First-principles data

bare α-Al2O3 (0001) substrate, C atom (bonded to H, 2 C and Ru; one of 8 alike) of intact adsorbed Ru(EtCp)2, at a coverage of 0.73/nm² by PBEsol ΔSCF on r2SCAN+rVV10 geometries (remark: not checked against measurements) => core-level C 1s binding-energy shift (relative to C bonded to H, 2 C and Ru in gaseous Ru(EtCp)2, a mean over 8 such atoms) 0.29 eV